Simulation summary

| compound | symmetry | system | method | computed band gap [eV] |
|---|---|---|---|---|
| Zr$_{3}$SiO | Cmcm | - | DFT (r2SCAN) | 0.00 |
| CuPt$_{2}$AgAl$_{4}$ | Pmmm | - | hybrid DFT (HSE06) | 0.00 |
| W4ReMo3Sn4 | Amm2 | +0.75% biaxial strain in the (100) plane | hybrid DFT (HSE06) | 0.00 |
| MoSn$_{3}$S$_{7}$Te | P3m1 | - | hybrid DFT (HSE06) | 0.00 |